DFT results

Calculations on the reaction O(surface) + Br2(g) → 2 Br(surface) + 1/2 O2(g) on initially bare amorphous Al2O3, after replacing 5.4 O per nm² by 2 Br each (1.11 nm² cell) with r2SCAN+rVV10 (remark: not checked against measurements; a rebuilt layer, which a real surface needn't reach; one patch of a glass that a learned potential made; the slab may be too thin) yield a mean reaction energy (from zero up to this coverage) of 0.73 eV. With rev-vdW-DF2//r2SCAN+rVV10, we obtain for the reaction O(surface) + 2 HF(g) → 2 F(surface) + H2O(g) on tetragonal SrTiO<sub>3</sub>(001) with a SrO top layer, originally bare, after O-to-F substitution of 5.0 O per nm² at 2 F per replaced O (in-plane supercell area: 1.21 nm2) (remark: not checked against measurements; a rebuilt layer, which a real surface needn't reach) a mean reaction energy (from zero up to this coverage) of -2.51 eV and a mean reaction energy (from 2.5 per nm² up to this coverage) of -2.55 eV.